We ran r²SCAN on Co substituting for Cr in C15 TiCr$_2$ (6.25% Co-doped) and found that its DOS within ~0.4 eV of E$_F$ is 0.679 states/eV per atom.

We ran r²SCAN on the neutral Cu vacancy (site 3 of 5) in AuCu$_5$Sn$_5$Bi intermetallic (P1) (24-atom host supercell) and found that its DOS within ~0.4 eV of E$_F$ is 0.373 states/eV per atom.